First-principles data

According to DFT-r2SCAN, orthorhombic Ir$_{4}$Pr$_{3}$Si$_{4}$ (Immm) has a ΔH$_{f}$ of -1.1 eV per atom.

According to r2SCAN+rVV10, tetragonal Cs$_{4}$Ge$_{3}$I$_{10}$ (I4/mmm) has a ΔH$_{f}$ of -1.0 eV per atom.

At the DFT-r2SCAN level, tetragonal AlNiTi$_{2}$ (I4/mmm) shows a ΔH$_{f}$ of -0.4 eV per atom.

At the r2SCAN+rVV10 level, tetragonal YB$_{2}$C$_{2}$ (P4/mbm) shows a ΔH$_{f}$ of -0.6 eV per atom.

At the DFT-r2SCAN level, Sr5SnNb36O96 (C2) shows a ΔH$_{f}$ of -2.9 eV per atom.

According to HSE06+D3, Mg2PN3 (Cmc21) has a ΔH$_{f}$ of -1.1 eV per atom.

At the DFT-HSE06 level, cubic YLa$_{3}$O$_{6}$ (Ia-3) shows a ΔH$_{f}$ of -3.6 eV per atom.

According to r2SCAN+rVV10, ScInS3 (I41/amd) has a ΔH$_{f}$ of -1.5 eV per atom.

According to r2SCAN+U, monoclinic MoTaCa$_{2}$O$_{6}$ (P2$_{1}$/c) has a ΔH$_{f}$ of -3.1 eV per atom.

According to r2SCAN+rVV10, cubic V$_{4}$Mn$_{3}$GdO$_{12}$ (Im-3) has a ΔH$_{f}$ of -2.7 eV per atom.

According to DFT-r2SCAN, rhombohedral W$_{2}$Ba$_{3}$O$_{9}$ (R-3c) has a ΔH$_{f}$ of -2.9 eV per atom.

According to r2SCAN+rVV10, tetragonal SnGa$_{4}$Sb$_{2}$Se (I-4) has a ΔH$_{f}$ of -0.2 eV per atom.

At the r2SCAN+rVV10 level, monoclinic Zn$_{3}$RhSr$_{3}$ (C2/m) shows a ΔH$_{f}$ of -0.3 eV per atom.

At the HSEsol level, zinc-blende PbTe (no spin) shows a ΔH$_{f}$ of -0.2 eV per atom. Experiment gives PbTe (B1, Fm-3m) a formation enthalpy of -73.2 kJ/mol (298 K).

At the r2SCAN+rVV10 level, tetragonal GaCuGeTe$_{4}$ (I-4) shows a ΔH$_{f}$ of -0.2 eV per atom.

According to DFT-r2SCAN, rhombohedral Ni$_{7}$Li$_{6}$ (R-3m) has a ΔH$_{f}$ of 0.0 eV per atom.